## monoclinic NaAlNpO₅ in C2/c
r2SCAN results
CBM effective mass: 4.40 m0